Computed values

Within DFT-r2SCAN, ScInAl2N4 in C2/m is found to have a lowest Γ-point phonon frequency excluding acoustic modes (imaginary reported as negative) of 169.3 cm^-1, a direction-averaged lattice contribution to the thermal conductivity at 300 K of 13.18 W m-1 K-1 and an average κL at 300 K (isotopically pure) of 13.19 W m-1 K-1.
Cu₄Au in I4/m was studied in WC, where its lowest Γ-point phonon frequency excluding acoustic modes (imaginary reported as negative) equals 125.2 cm^-1.
Ti3PtN in Pm-3m (on the lattice of Cr3PtN) was studied in DFT-r2SCAN, where its lowest Γ-point phonon frequency excluding acoustic modes (imaginary reported as negative) equals 193.6 cm^-1.
Within DFT-PBEsol, Ca4N2ClI in R-3m (+2.4% biaxial strain in the (11-20) plane) is found to have a lowest Γ-point phonon frequency excluding acoustic modes (imaginary reported as negative) of 55.95 cm^-1.
Within PET-MAD-S 1.6+D3(BJ) (machine-learned potential), AgNaSe in Cmme (remark: doubtful: it relaxed to a cell whose proportions differ from the given one's by over 8%) is found to have a lowest Γ-point phonon frequency excluding acoustic modes (imaginary reported as negative) of 19.89 cm^-1.
Within DFT-PBEsol, ordered ZnS₀.₈Te₀.₂ in R3m is found to have a lowest Γ-point phonon frequency excluding acoustic modes (imaginary reported as negative) of 35.29 cm^-1 and a 300 K lattice thermal conductivity (LTC) transverse to the c axis of 11.24 W m-1 K-1.
ordered In₀.₈Ga₀.₂P₀.₄Sb₀.₆ in R3m (+2% biaxial strain in the (0001) plane, other dimensions held) was studied in DFT-PBEsol, where its lowest Γ-point phonon frequency excluding acoustic modes (imaginary reported as negative) equals 27.92 cm^-1.
Al3P2As in Imm2 (-0.8% biaxial strain in the (001) plane) was studied in DFT-r2SCAN, where its lowest Γ-point phonon frequency excluding acoustic modes (imaginary reported as negative) equals 117.9 cm^-1, its direction-averaged lattice contribution to the thermal conductivity at 300 K equals 52.43 W m-1 K-1 and its average κL at 300 K (isotopically pure) equals 52.43 W m-1 K-1.